hexagonal YMn₄Ni₈ (P6/mmm, hexagonal)
functional: DFT (r2SCAN)
site magnetic moment (max.): 3.83 μB
magnetisation μ0M: 0.00 T
modulus of the electron spin polarization P(EF): 0.0 %
energy of the lowest non-ferromagnetic order relative to the ferromagnetic state: -83 meV per magnetic atom

orthorhombic Li₂W₂O₇ (Imm2, orthorhombic)
functional: DFT (PBE)
density: 2.11 g/cm3
energy relative to the most stable decomposition products: 46 meV per atom
cohesion energy: 5.99 eV atom⁻¹